{"compound": "Au_Ni substitutional defect in amorphous Ni55W45", "system": "mean over sites", "method": "PBEsol on r2SCAN geometries", "remark": "not checked against measurements; a learned potential made the glass; only 1 site gave a value; sites were chosen for an easy hop of the host's atom", "binding energy of the solute–V_Ni pair at neighbouring sites (positive = bound) [eV]": -0.15}
{"compound": "Be_Ni substitutional defect in amorphous Ni60Nb40", "system": "mean over sites", "method": "r²SCAN", "remark": "not checked against measurements; a learned potential made the glass; some hops differ from the host atom's; only 2 sites gave a value; sites were chosen for an easy hop of the host's atom", "binding energy of the solute–V_Ni pair at neighbouring sites (positive = bound) [eV]": -0.17}
{"compound": "Hf_Ni substitutional defect in amorphous Ni50Zr50", "system": "mean over sites", "method": "r²SCAN", "remark": "not checked against measurements; a learned potential made the glass; some hops differ from the host atom's; only 1 site gave a value; sites were chosen for an easy hop of the host's atom", "binding energy of the solute–V_Ni pair at neighbouring sites (positive = bound) [eV]": 0.17}
{"compound": "Au_Ni substitutional defect in amorphous Ni60Nb40", "system": "mean over sites", "method": "PBEsol on r2SCAN geometries", "remark": "not checked against measurements; a learned potential made the glass; only 2 sites gave a value; sites were chosen for an easy hop of the host's atom", "binding energy of the solute–V_Ni pair at neighbouring sites (positive = bound) [eV]": 0.27, "Em into a neighbouring V_Ni [eV]": 0.20}